First-principles data

crystal & symmetry & case & theory & result \\
\hline
gallium zirconium nitride (GaZr$_4$N$_3$) & #194 & - & r²SCAN & ΔH$_f$ -1.6 eV per atom \\
Li2ZnI4 & Fd-3m & - & r2SCAN+rVV10 & K$_0$ 25 GPa \\
KNaLi2Mg2Si2S8 & P-4 & temperature: 300 & r2SCAN+rVV10 & r2SCAN Boltzmann-transport lattice thermal conductivity κ$_l$ along the best-conducting direction at 300 K 1.56 W/m·K; κ$_L$ (avg., isotopically pure, 300 K, r2SCAN-BTE) 1.33 W/m·K; r2SCAN BTE 4ph share of heat-carrying phonon scattering at T = 300 K 31.0 %; phonon MFP at 50% of cumulative κ$_L$ at 300 K from the Boltzmann transport equation with r2SCAN 2.9 nm; κ$_L$ along a at 300 K (BTE, r2SCAN) 1.56 W/m·K; lattice contribution to the thermal conductivity along b at 300 K (Boltzmann transport, r2SCAN meta-GGA) 1.56 W/m·K \\
H1 Lu1 O1 & #14 & - & r²SCAN & r2SCAN electronic dielectric constant 4.09 \\